According to DFT (r2SCAN), an O vacancy with added NH near the interface of amorphous Al2O3 on ZnO(11-20) (0.5 Å into the amorphous Al2O3 from interface 1) (remark: one site in one model; this method missed its lab check) has a bond length N-H (q = 0) of 1.017 Å, a harmonic-approximation N-H stretch wavenumber ν̃ at q = 0 of 3432 cm-1, an anharmonic N-H stretch wavenumber, charge state 0 of 3273 cm-1, a harmonic N–deuterium stretch wavenumber, q = 0 of 2508 cm-1 and an anharmonic N-D stretch wavenumber at charge state 0 of 2422 cm-1.
According to DFT (r2SCAN), an O vacancy plus added NH near the interface between amorphous Al2O3 and the amorphous In3GaZn2O8 beneath it (distance from interface 1 into the amorphous In3GaZn2O8: 0.4 Å) (remark: one site in one model; the passivant doesn't stay bonded at the defect; this method missed its lab check) has a bond length N-H (q = +6) of 1.037 Å, a harmonic-approximation N-H stretch wavenumber ν̃ at q = +6 of 3230 cm-1, an anharmonic N-H stretch wavenumber, charge state +6 of 3055 cm-1, a harmonic N–deuterium stretch wavenumber, q = +6 of 2360 cm-1 and an anharmonic N-D stretch wavenumber at charge state +6 of 2266 cm-1.
According to DFT (r2SCAN), O on N's site with added H near the interface of pseudomorphic Al0.25Ga0.75N on GaN(0001) (in the GaN, 4.2 Å away from interface 1 with Al0.25Ga0.75N, gallium face (0001)) (remark: one site in one model; the passivant doesn't stay bonded at the defect; this method missed its lab check) has a bond length N-H (q = +2) of 1.031 Å, a harmonic-approximation N-H stretch wavenumber ν̃ at q = +2 of 3254 cm-1, an anharmonic N-H stretch wavenumber, charge state +2 of 3075 cm-1, a harmonic N–deuterium stretch wavenumber, q = +2 of 2377 cm-1 and an anharmonic N-D stretch wavenumber at charge state +2 of 2282 cm-1.